Task: estimate the DFT-LDA result for Hf0.5Zr0.5O2 (Pca2₁) doped with Ge at 9.38% of the cation sublattice (unstressed, one Zr15Hf14Ge3O64 SQS, uniform polarization inversion, SA-type oxygen displacement across the cation planes, Pbcm structure on the path) (remark: the same calculation in r2SCAN+rVV10 missed its lab check; real films switch at far lower fields).
Answer: intrinsic Ec from the steepest slope of the path (forward) 18.9 MV/cm and intrinsic coercive field from the maximum slope of the switching path, backward 19.2 MV/cm

Q: What does DFT (r2SCAN) give for a Zn atom (bonded to 3 O; 3.93 Å from the defect) at interstitial H (charge +1; as a hydroxyl; nearest metals Zn at 2.5 Å, Zn at 2.5 Å, Zn at 2.6 Å, Zn at 2.6 Å and Zn at 2.6 Å) in amorphous In-Zn oxide (In:Zn = 1:3) (remark: not checked against measurements; a learned potential made the glass; includes a lasting rearrangement of the glass; without the cell's charged background, about 0.2 eV higher per unit of positive charge; with the core hole its sign may differ)?
A: The initial-state Zn 1s binding energy relative to the average for zinc in the defect-free film is 1.07 eV and the initial-state zinc 1s core-electron binding energy minus that of the same atom without the defect is -0.14 eV.

Q: What does DFT (PBEsol) give for antipolar orthorhombic (Pbca) ZrO2 doped with 6.25 cat.% Ge (epitaxially strained to the (111) plane of the polar phase at 0% biaxial strain, in its own lowest-energy orientation, single Zr30Ge2O64 SQS) (remark: not checked against measurements)?
A: The energy relative to the polar o-phase (Pca2_1) film is 17.0 meV per formula unit.

Task: estimate the r²SCAN+rVV10 result for initially bare InP(110), after adsorbing 8.2 HCl per nm² (1.47 nm² cell) (remark: a rebuilt layer, which a real surface needn't reach; from a provisional projection).
Answer: mean ICOHP of the intact In–P back bonds before modification, for surface In bonded to 1 Cl of the added atoms -4.35 eV and final-state average ICOHP of the unbroken back bonds to P of surface In atoms having 1 added Cl neighbors -4.64 eV

Q: What does scalar-relativistic PBE0 give for a free pair of neutral silicon and zirconium atoms (lowest-energy state found, with respect to the isolated atoms) (remark: not checked against measurements)?
A: The interaction potential at an internuclear distance of 1.8 Å is 0.463 eV, the interaction potential at an internuclear distance of 2 Å is -1.966 eV and the interaction potential at an internuclear distance of 2.2 Å is -2.676 eV.

Task: estimate the B3LYP-D4/C-PCM result for the intermediate in the aqueous cleavage of the Al-N bond of [Al(OH)3-NH2]⁻ (a cluster model of AlN in an alkali) by HF (3 further explicit waters, etchant at 1 mol/L, a path on which the metal first binds the new group; at this point: with the bond whole and a new group other than water on the metal).
Answer: Al–N distance to the leaving group 2.081 Å, Al–F bond distance (new bond) 1.806 Å and bond angle between the newly attached and departing groups 179 °

Q: What does optB88-vdW//rev-vdW-DF2 give for the reaction Ru(EtCp)2* + O* → Ru(cyclo[C(CH2CH2)CHCHCHCH])(EtCp)* + OH* on Ru(10-11) (remark: the same calculation in rev-vdW-DF2 missed its lab check)?
A: The reaction barrier referenced to the separately adsorbed reactants is 1.64 eV.

Q: What does HSE06 on r²SCAN geometries give for an O atom (bonded to 2 In and 1 Ga; 2.89 Å from the defect) at an O vacancy (charge +2; the missing O was bonded to 3 In; nearest metals In at 2.2 Å, In at 2.9 Å, In at 3.0 Å, Zn at 3.1 Å and Ga at 3.6 Å) in amorphous In-Ga-Zn-O (In:Ga:Zn = 2:1:2) (remark: such values missed their lab check; a learned potential made the glass)?
A: The C_Q(¹⁷O) is 5.71 MHz.